Computed values

Task: estimate the r²SCAN+rVV10 result for Y-substituted AlN in the layered hexagonal phase, kept flat, with Y at 41.7% cation-site occupancy (cell and ions relaxed to zero stress, single Al28Y20N48 SQS cell).
Answer: effective coordination number of Al 3.9, d_mean(Al), bond length 1.967 Å, effective coordination number of Y 4.6, d_mean(Y), bond length 2.263 Å, effective coordination number of N 3.6 and d_mean(N), bond length 2.041 Å

Task: estimate the r²SCAN+rVV10 result for Gd-substituted Al0.83Sc0.17N in the layered hexagonal phase, kept flat, with Gd at 12.5% cation-site occupancy (cell and ions relaxed to zero stress, single Al34Sc8Gd6N48 SQS cell).
Answer: effective coordination number of Al 4.3, d_mean(Al), bond length 1.972 Å, effective coordination number of Gd 4.8, d_mean(Gd), bond length 2.254 Å, effective coordination number of Sc 4.7 and d_mean(Sc), bond length 2.116 Å

Q: What does r²SCAN+rVV10 give for Al:HfO2 in the antipolar Pbca phase, 6.25 cation% Al, with compensating V_O on 1.56% of O sites (polar-phase (111) in-plane lattice, ε∥ = -1%, this phase in its lowest-energy epitaxial orientation, single quasirandom Hf30Al2O63 supercell)?
A: The effective coordination number of Al is 5.8, the d_mean(Al), bond length is 1.962 Å, the effective coordination number of Hf is 6.7, the d_mean(Hf), bond length is 2.120 Å, the effective coordination number of O is 3.4 and the d_mean(O), bond length is 2.107 Å.

Task: estimate the r²SCAN+rVV10 result for wurtzite Al0.67Sc0.33N with Y on 16.7% of the cation sites ((0001) film at +1% biaxial strain, one quasi-random Al24Sc16Y8N48 cell).
Answer: effective coordination number of Al 3.9, d_mean(Al), bond length 1.926 Å, effective coordination number of Sc 4.1, d_mean(Sc), bond length 2.113 Å, effective coordination number of Y 4.2 and d_mean(Y), bond length 2.247 Å

Task: estimate the r²SCAN+rVV10 result for wurtzite-structure AlN containing 2.08 at.% lithium and 4.17 at.% titanium relative to total cations (cell and ions relaxed to zero stress, single Al45Ti2LiN48 SQS cell).
Answer: effective coordination number of Al 4.0, d_mean(Al), bond length 1.889 Å, effective coordination number of Ti 4.0, d_mean(Ti), bond length 1.918 Å, effective coordination number of Li 4.0 and d_mean(Li), bond length 2.027 Å

Task: estimate the r²SCAN+rVV10 result for NaCl-type AlN with 25% Zn and 12.5% Ta substitution on the cation sublattice (cell and ions relaxed to zero stress, single Al30Zn12Ta6N48 SQS cell).
Answer: effective coordination number of Al 5.7, d_mean(Al), bond length 2.044 Å, effective coordination number of Ta 5.6, d_mean(Ta), bond length 2.066 Å, effective coordination number of Zn 5.7 and d_mean(Zn), bond length 2.150 Å

Q: What does r²SCAN+rVV10 give for B1-phase Al0.67Sc0.33N with Y occupying 16.7% of cation sites (cell and ions relaxed to zero stress, single Al24Sc16Y8N48 SQS cell)?
A: The effective coordination number of Al is 5.4, the d_mean(Al), bond length is 2.088 Å, the effective coordination number of Sc is 5.8, the d_mean(Sc), bond length is 2.205 Å, the effective coordination number of Y is 5.8 and the d_mean(Y), bond length is 2.300 Å.

Task: estimate the r²SCAN+rVV10 result for zincblende Al0.83Sc0.17N with 12.5% La cation substitution (cell and ions relaxed to zero stress, single Al34Sc8La6N48 SQS cell).
Answer: effective coordination number of Al 3.9, d_mean(Al), bond length 1.918 Å, effective coordination number of Sc 4.0, d_mean(Sc), bond length 2.080 Å, effective coordination number of La 4.0 and d_mean(La), bond length 2.335 Å

Task: estimate the r²SCAN+rVV10 result for NaCl-type AlN with 25% Mg and 25% Hf substitution on the cation sublattice (cell and ions relaxed to zero stress, single Al24Mg12Hf12N48 SQS cell).
Answer: effective coordination number of Al 5.7, d_mean(Al), bond length 2.075 Å, effective coordination number of Hf 5.8, d_mean(Hf), bond length 2.155 Å, effective coordination number of Mg 5.8 and d_mean(Mg), bond length 2.182 Å

Q: What does r²SCAN+rVV10 give for monoclinic (P21/c) Hf0.5Zr0.5O2 with Al on 12.5% of the cation sites and W on 6.25% of the cation sites (stress-free, one quasi-random Hf13Zr13Al4W2O64 cell)?
A: The effective coordination number of Al is 5.0, the d_mean(Al), bond length is 1.907 Å, the effective coordination number of Hf is 6.5, the d_mean(Hf), bond length is 2.116 Å, the effective coordination number of Zr is 6.4 and the d_mean(Zr), bond length is 2.120 Å.

Task: estimate the r²SCAN+rVV10 result for wurtzite AlN with Mg on 8.33% of the cation sites and Ti on 8.33% of the cation sites ((0001) film at +2% biaxial strain, one quasi-random Al40Mg4Ti4N48 cell).
Answer: effective coordination number of Al 4.0, d_mean(Al), bond length 1.908 Å, effective coordination number of Mg 4.0, d_mean(Mg), bond length 2.068 Å, effective coordination number of Ti 3.9 and d_mean(Ti), bond length 1.939 Å

Q: What does r²SCAN+rVV10 give for wurtzite AlN with Ca on 16.7% of the cation sites and Ti on 16.7% of the cation sites ((0001) film at +3% biaxial strain, one quasi-random Al32Ca8Ti8N48 cell)?
A: The effective coordination number of Al is 3.8, the d_mean(Al), bond length is 1.925 Å, the effective coordination number of Ca is 4.3, the d_mean(Ca), bond length is 2.310 Å, the effective coordination number of Ti is 3.8 and the d_mean(Ti), bond length is 1.943 Å.

Q: What does r²SCAN+rVV10 give for Al-doped tetragonal (P42/nmc) Hf0.5Zr0.5O2 with Al on 18.8% of cation sites and compensating vacancies on 4.69% of O sites (cell and ions relaxed to zero stress, single Hf13Zr13Al6O61 SQS cell) (remark: the tetragonal cell is distorted, and is tetragonal only on average)?
A: The effective coordination number of Al is 4.7, the d_mean(Al), bond length is 1.848 Å, the effective coordination number of Hf is 6.5, the d_mean(Hf), bond length is 2.126 Å, the effective coordination number of Zr is 6.4 and the d_mean(Zr), bond length is 2.133 Å.

Task: estimate the r²SCAN+rVV10 result for zinc blende AlN with Sc on 16.7% of the cation sites (stress-free, one quasi-random Al40Sc8N48 cell).
Answer: effective coordination number of Al 4.0, d_mean(Al), bond length 1.901 Å, effective coordination number of Sc 4.0, d_mean(Sc), bond length 2.060 Å, effective coordination number of N 3.9 and d_mean(N), bond length 1.918 Å

Task: estimate the r²SCAN+rVV10 result for non-polar orthorhombic (Pbcn) HfO2 with Al on 18.8% of the cation sites and compensating vacancies on 4.69% of the O sites (stress-free, one quasi-random Hf26Al6O61 cell).
Answer: effective coordination number of Al 4.8, d_mean(Al), bond length 1.862 Å, effective coordination number of Hf 5.7, d_mean(Hf), bond length 2.072 Å, effective coordination number of O 2.8 and d_mean(O), bond length 2.022 Å

Q: What does r²SCAN+rVV10 give for Al,Ce-codoped polar orthorhombic (Pca2_1) HfO2 with Al on 6.25% and Ce on 3.12% of the cation sites and compensating vacancies on 1.56% of the O sites (cell and ions relaxed to zero stress, single Hf29Al2CeO63 SQS cell)?
A: The effective coordination number of Al is 5.7, the d_mean(Al), bond length is 1.955 Å, the effective coordination number of Hf is 6.6, the d_mean(Hf), bond length is 2.123 Å, the effective coordination number of Ce is 5.8 and the d_mean(Ce), bond length is 2.239 Å.